Computed values

Crystal; System; Functional; Normal kinetic energy of Si2HF3 at 80.8 fs [eV]
H-terminated Si(111) (one H per surface Si) after addition of 2.6 HF per nm²; recoil ejection of Si2HF3 from the surface, kick along the outward normal to the group Si2HF3 as a whole, which has 2 Si-Si bonds to the surface and whose Si lies 2.96 Å below the highest atom, 1.15 nm² cell at 0 K, one trajectory after a recoil of 15.97 eV; r2SCAN molecular dynamics; 7.69